When an O atom (bonded to 1 In, 2 Ga and 1 Zn; 3.18 Å from the defect) at an O vacancy holding one H (charge -1; as H on metal; the missing O was bonded to 1 In and 3 Ga; nearest metals Ga at 2.0 Å, Ga at 2.2 Å, Ga at 2.5 Å, In at 2.5 Å and In at 2.9 Å) in glassy InGaZnO4 is calculated with LAK on r2SCAN geometries (remark: such values missed their lab check; a learned potential made the glass; metals trap two of the electrons, and in HSE06 such forms are almost never as stable as charge +1), the ¹⁷O QCC (C_Q) is -1.77 MHz.